Simulation summary

PBEsol on rescaled r2SCAN geometries predicts that the Pt-O complex (substitutional Pt and off-center substitutional O on two Ni sites) in orthorhombic nickel monosilicide (NiSi) (Pnma, orthorhombic) (MnP-type lattice, 96-site supercell, 3.40 Å apart on sites 4.18 Å apart, with 1 host neighbour(s) in common, O next to 3 Si) (remark: not checked against measurements; may include binding to the vacancy beside O; the interaction reaches far, so further shells and periodic images may matter) has an E_bind (> 0 attractive, < 0 repulsive) of 0.115 eV. RPBE on rescaled r2SCAN geometries predicts that the Cl-S complex formed by replacing two Mo atoms with one Cl and one S in cubic molybdenum (Mo) (Im-3m, cubic) (108-site supercell, 2.84 Å apart on lattice sites 2.73 Å apart, no shared host neighbours) (remark: the same calculation in r2SCAN missed its lab check on indium's pairs in Cu and Ag) has an E_bind (> 0 attractive, < 0 repulsive) of 0.782 eV. RPBE on rescaled r2SCAN geometries gives a pair of substitutional aluminum (replacing rhodium) and interstitial nitrogen atoms in cubic rhodium (Rh) (Fm-3m, cubic) (periodic simulation cell of 108 sites) (remark: not checked against measurements) an E_b of the most stable configuration found (E_b > 0 for attraction) of 0.121 eV. PBEsol on rescaled r2SCAN geometries predicts that the H-O interstitial pair in hexagonal ruthenium (Ru) (P6_3/mmc, hexagonal) (96-site cell, pair separation 4.86 Å, no common host neighbours, H with 6 and O with 4 Ru neighbours) (remark: not checked against measurements) has an E_bind (> 0 attractive, < 0 repulsive) of -0.010 eV. RPBE on rescaled r2SCAN geometries gives a pair of substitutional nickel (replacing copper) and interstitial nitrogen atoms in cubic copper (Cu) (Fm-3m, cubic) (108-site cell, d_pair = 1.80 Å, 4 host neighbors in common, CN(N–Cu) = 5) (remark: not checked against measurements) an E_bind (> 0 attractive, < 0 repulsive) of 0.329 eV. RPBE on rescaled r2SCAN geometries gives the complex of off-centre F_Al with one N interstitial in cubic aluminum (Al) (Fm-3m, cubic) (periodic simulation cell of 108 sites) (remark: not checked against measurements; may include binding to the vacancy beside F; the interaction reaches far, so further shells and periodic images may matter) an E_b of the most stable configuration found (E_b > 0 for attraction) of 0.298 eV. r2SCAN predicts that the complex of off-centre F_Co with one O interstitial in cubic cobalt (Co) (Fm-3m, cubic) (108-site cell, pair separation 2.43 Å, no common host neighbours, F with 4 and O with 5 Co neighbours) (remark: not checked against measurements; r2SCAN overstates cobalt's moment; may include binding to the vacancy beside F; the interaction reaches far, so further shells and periodic images may matter) has an E_bind (> 0 attractive, < 0 repulsive) of 1.232 eV. HSE06-D3(BJ) on r2SCAN+rVV10 geometries gives one C atom on free-standing pristine monolayer 1H-MoS2 (remark: barely checked against measurements; a lower state that displaces an atom of the sheet isn't counted) an energy released on binding the free atom at its most stable site of 3.00 eV.